Computed values

Within HSE06 ΔSCF on r²SCAN+rVV10 geometries, a C atom (in a molecule with no bond to the surface; bonded to 3 H and N; one of 4 alike) of intact adsorbed Zr(NEtMe)4 on β-Si3N4(0001) surface with 6.0 NH2 and 6.0 NH groups per nm² (surface coverage 0.67 nm⁻²) (remark: not checked against measurements) is found to have a C 1s core-level shift (CLS) vs. gas-phase Zr(NEtMe)4 C bonded to 3 H and N, mean of 4 alike atoms of -1.11 eV. A C atom (bonded to H and 2 C; one of 4 alike) of intact adsorbed benzotriazole on clean CoSi2(111) with the surface stacking sequence Si/Co/Si (surface coverage 0.91 nm⁻²) was studied in PBEsol ΔSCF on r²SCAN+rVV10 geometries (remark: not checked against measurements), where its core-level C 1s binding-energy shift (relative to C bonded to H and 2 C in gaseous benzotriazole, a mean over 4 such atoms, after adding the adsorbate-free surface's work function) equals -0.83 eV. Within HSE06 ΔSCF on r²SCAN+rVV10 geometries, a C atom (in C9H17HfN2O3; bonded to H, 2 C and Hf; C-C 1.38 to 1.42 Å, C-Hf 2.52 Å) of the adsorbed product of the step O-Hf(C5H5)(NMe2)2* + O3 → O-Hf(NMe2)2(C5H5O3)* (earlier: HfCp(NMe2)3 binds at O-H and loses NMe2 as HNMe2) on hydroxylated m-HfO2(-111) slab with 2.3 singly coordinated and 2.3 bridge-bonded OH groups per nm² of surface (surface coverage 0.76 nm⁻²) (remark: not checked against measurements; the product may have lower forms) is found to have a C 1s chemical shift ΔE_b against C with H, 2 C and Hf neighbours in HfCp(NMe2)3 vapour of 0.26 eV. Within PBEsol ΔSCF on r²SCAN geometries, O on C's site next to Si on C's site in 4H-SiC (space group P63mc) (4H polytype, charge +2, on the C site with 4 Si at 1.88 to 1.90 Å and the C site with 4 Si at 1.89 Å, atom: C with 4 Si at 1.83 to 1.94 Å, 3.2 Å from the defect) (remark: such values missed their lab check) is found to have a C 1s XPS chemical shift vs. the equivalent site in the defect-free crystal of 1.05 eV and a ΔE_B(C 1s) relative to the perfect-crystal C site average of 1.08 eV. Within HSE06 ΔSCF on r²SCAN+rVV10 geometries, a C atom (in C12H33HfN4; bonded to 2 H, N and C; C-N 1.49 Å, C-C 1.52 Å; one of 2 alike) of reacted Hf(NEtMe)4 (turned into C12H33HfN4 (with H from the slab, on O)) on hydroxylated bixbyite In2O3(111), with 3.4 bridging OH per nm² (coverage 0.56 per nm²) (remark: not checked against measurements; other products may be lower) is found to have a C 1s chemical shift referenced to the carbon atom bonded to 2 H, N and C in the free tetrakis(ethylmethylamido)hafnium molecule of -0.42 eV. Within r²SCAN ΔSCF on r²SCAN+rVV10 geometries, a C atom (bonded to 3 H and C) of intact adsorbed MeCHO on hydroxylated anatase TiO2 (001) facet with 4.7 singly coordinated OH groups per nm² (surface coverage 0.78 nm⁻²) (remark: not checked against measurements; the real surface's full reconstruction is left out; at best metastable, as a reacted form is lower) is found to have a core-level C 1s binding-energy shift (relative to C bonded to 3 H and C in gaseous MeCHO) of -0.23 eV, an initial-state part of the C 1s shift (relative to C bonded to 3 H and C in gaseous MeCHO) of 0.96 eV and a final-state (screening) part of the C 1s shift (relative to C bonded to 3 H and C in gaseous MeCHO) of -1.19 eV. A C atom (bonded to H and 2 C; one of 3 alike) of intact adsorbed pyridine on fluorinated wurtzite-phase ZnO(10-10) carrying 11.9 F/nm² (surface coverage 0.75 nm⁻²) was studied in PBEsol ΔSCF on r²SCAN+rVV10 geometries (remark: not checked against measurements; the surface is metastable, as it has a lower form; a bond of the surface opens), where its C 1s core-level shift relative to C bonded to H and 2 C in gas-phase pyridine, averaged over 3 such atoms equals 0.81 eV. Within RPBE ΔSCF on r²SCAN+rVV10 geometries, a C atom (in CO; bonded to O, and to 3 Cu of the surface) of the adsorbed product of the step CCTBA → CO* + C11H10Co2O5* (CCTBA dissociates at its Co-C bond) on clean Cu(111) (surface coverage 1.14 nm⁻²) (remark: not checked against measurements; the product may have lower forms) is found to have a core-level C 1s binding-energy shift (relative to C bonded to O and Co in gaseous CCTBA, a mean over 6 such atoms, after adding the adsorbate-free surface's work function) of -2.77 eV. Within HSE06 ΔSCF on r²SCAN+rVV10 geometries, a C atom (bonded to 2 H, N and C) of intact adsorbed (3-aminopropyl)triethoxysilane on amorphous Al2O3 with a surface OH density of 7.2 nm⁻² (surface coverage 0.45 nm⁻²) (remark: not checked against measurements; one small patch, and a learned potential made the glass; the surface is metastable, as it has a lower form) is found to have a core-level C 1s binding-energy shift (relative to C bonded to 2 H, N and C in gaseous APTES) of 0.33 eV. Within PBEsol ΔSCF on r²SCAN+rVV10 geometries, a C atom (in C8H24N4Ta; bonded to 3 H and N; C-N 1.46 Å) of reacted Ta(NMe2)5 (split into C8H24N4Ta (on W) and C2H6N (on W)) on clean W(110) (surface coverage 0.88 nm⁻²) (remark: not checked against measurements; other products may be lower) is found to have a C 1s BE shift (adsorbate-free surface WF added, ref. C bonded to 3 H and N in PDMAT gas) of -0.24 eV. Within PBEsol ΔSCF on r²SCAN+rVV10 geometries, a C atom (bonded to 3 H and N; one of 6 alike) of intact adsorbed Al(NMe2)3 on clean Rh(111) (surface coverage 1.01 nm⁻²) (remark: not checked against measurements) is found to have a core-level C 1s binding-energy shift (relative to C bonded to 3 H and N in gaseous Al(NMe2)3, after adding the adsorbate-free surface's work function) of -0.49 eV. A C atom (in C6H16NSi; bonded to 3 H and C; one of 2 alike) of the adsorbed product of the step O-H* + SiMe3(NEt2) → O-SiMe2(NEt2)* + CH4 on amorphous SiO2 with a surface OH density of 4.1 nm⁻² (surface coverage 0.69 nm⁻²) was studied in HSE06 ΔSCF on r²SCAN+rVV10 geometries (remark: not checked against measurements; one small patch, and a learned potential made the glass; the surface is metastable, as it has a lower form; the product may have lower forms), where its core-level C 1s binding-energy shift (relative to C bonded to 3 H and C in gaseous SiMe3(NEt2)) equals -0.18 eV. Within r²SCAN ΔSCF on r²SCAN+rVV10 geometries, a C atom (in C6H14N; bonded to H, N and 2 C; one of 2 alike) of the adsorbed product of the step SiH3(NiPr2) → SiH3* + NiPr2* on clean TiN(100) (surface coverage 0.86 nm⁻²) (remark: not checked against measurements; the product may have lower forms; the hole is probably overscreened in this small cell) is found to have a core-level C 1s binding-energy shift (relative to C bonded to H, N and 2 C in gaseous SiH3(NiPr2), after adding the adsorbate-free surface's work function) of -2.27 eV and a final-state (screening) part of the C 1s shift (relative to C bonded to H, N and 2 C in gaseous SiH3(NiPr2), after adding the adsorbate-free surface's work function) of -1.79 eV. Within RPBE ΔSCF on r²SCAN+rVV10 geometries, a C atom (bonded to 2 C and S, and to Co of the surface) of intact adsorbed PhSH on clean Co(0001) (surface coverage 1.19 nm⁻²) (remark: not checked against measurements; at best metastable, as a reacted form is lower) is found to have a core-level C 1s binding-energy shift (relative to C bonded to 2 C and S in gaseous PhSH, after adding the adsorbate-free surface's work function) of -1.40 eV. A C atom (bonded to H, 2 C and Ru; C-C 1.44 to 1.48 Å, C-Ru 2.14 Å; one of 2 alike) of intact adsorbed Ru(EtCp)2 on clean Pd(111) (surface coverage 0.95 nm⁻²) was studied in RPBE ΔSCF on r²SCAN+rVV10 geometries (remark: not checked against measurements; partly dissociated, with a bond stretched by over 18%), where its core-level C 1s binding-energy shift (relative to C bonded to H, 2 C and Ru in gaseous Ru(EtCp)2, a mean over 2 such atoms, after adding the adsorbate-free surface's work function) equals -0.72 eV. Within HSE06 ΔSCF on r²SCAN+rVV10 geometries, a C atom (bonded to 3 H and C) of intact adsorbed EtSH on clean β-Ga2O3(010) surface (surface coverage 0.73 nm⁻²) (remark: not checked against measurements; the surface is metastable, as it has a lower form; at best metastable, as a reacted form is lower) is found to have a C 1s core-electron binding energy shift (ΔCEBE) from C bonded to 3 H and C in an isolated EtSH molecule of 0.07 eV.